DFT results

| compound | space group | system | method | remark | result |
|---|---|---|---|---|---|
| HfMoN2 | P-6m2 | - | LAK | - | average DOS within approximately ±0.2 eV of the Fermi level 0.385 states/eV per atom; mean carrier speed at the Fermi energy 4.643 10⁵ m/s |
| TaNbCN | Pmm2 | +2% [010] uniaxial strain | GGA-PBE | - | average DOS within approximately ±0.2 eV of the Fermi level 0.547 states/eV per atom; energy relative to the unstrained structure 10.08 meV/atom; tension-positive uniaxial stress 14.26 GPa |
| TaSnS₂Se₂ | P3m1 | -2.4% biaxial strain in (0001), no Poisson relaxation | optB88-vdW | - | average DOS within approximately ±0.2 eV of the Fermi level 0.343 states/eV per atom; mean in-plane stress σ∥ (positive = tensile) -4.311 GPa |
| CoTi2 | Fm-3m | - | WC | - | average DOS within approximately ±0.2 eV of the Fermi level 0.958 states/eV per atom |
| Hf₂Mo₂CN₃ | P6̄m2 | -1.5% [112̄0] uniaxial strain | GGA-PBEsol | - | average DOS within approximately ±0.2 eV of the Fermi level 0.487 states/eV per atom; energy relative to the unstrained structure 3.218 meV/atom; tension-positive uniaxial stress -6.211 GPa |
| GaB3N2P2 | Cm | - | PBE+D3(BJ) | - | average DOS within approximately ±0.2 eV of the Fermi level 0.151 states/eV per atom |
| lead germanide PbGe | F4̄3m | - | LDA | - | average DOS within approximately ±0.2 eV of the Fermi level 0.209 states/eV per atom; mean carrier speed at the Fermi energy 8.159 10⁵ m/s |
| TaNb2CO2 | Cm | +1% uniaxial strain along [010] | GGA-PBE | - | average DOS within approximately ±0.2 eV of the Fermi level 0.519 states/eV per atom; energy relative to the unstrained structure 1.051 meV/atom; tension-positive uniaxial stress 3.208 GPa |
| titanium zirconium molybdenum carbide Ti₂ZrMoC₄ | C2/m | +0.75% (001) biaxial strain | GGA-PBE | - | average DOS within approximately ±0.2 eV of the Fermi level 0.348 states/eV per atom |
| Zr3Nb3SnSb | R3 | +2.25% shear strain between [1-100] and [0001] | GGA-PBEsol | - | average DOS within approximately ±0.2 eV of the Fermi level 1.339 states/eV per atom; energy relative to the unstrained structure 1.120 meV/atom; shear stress τ 0.972 GPa |
| TaV3N4 | R-3m | at 1.5 GPa | LDA | - | average DOS within approximately ±0.2 eV of the Fermi level 0.776 states/eV per atom |
| intermetallic RuCo | R3̄m | - | LDA | not the ground state | average DOS within approximately ±0.2 eV of the Fermi level 1.393 states/eV per atom; mean carrier speed at the Fermi energy 4.021 10⁵ m/s; spin polarisation near the Fermi level 6.87 %; max. atomic spin moment ms 0.457 μB |
| SiC | P3m1 | - | GGA-PBE | - | average DOS within approximately ±0.2 eV of the Fermi level 0.273 states/eV per atom |
| chromium molybdenum nitride CrMoN₂ | P3̄m1 | +2.25% [11̄00] uniaxial strain, lateral dimensions fixed | GGA-PBE | - | average DOS within approximately ±0.2 eV of the Fermi level 0.679 states/eV per atom; mean carrier speed at the Fermi energy 4.326 10⁵ m/s |
| CoIr2Si6 | P-3m1 | on the lattice of CoNi2Si6 | GGA-PBEsol | - | average DOS within approximately ±0.2 eV of the Fermi level 0.276 states/eV per atom |
| ordered Ta₀.₅Nb₀.₅Ru | P4/mmm | - | GGA-PBEsol | - | average DOS within approximately ±0.2 eV of the Fermi level 0.877 states/eV per atom |